GaN (P63mc) with Cl on 1.39% of the N sites (6.1×10²⁰ cm⁻³), periodic array of neutral dopants, at the undoped r2SCAN lattice, no spin-orbit coupling
functional: LAK on r2SCAN geometries
remark: the same calculation in HSE06 missed its lab check
rigid-band optical mass m*_opt along c of the undoped crystal at matched electron density: 0.427 m_e
optical effective mass normal to c of the undoped host at the same electron density in the rigid-band approximation: 0.478 m_e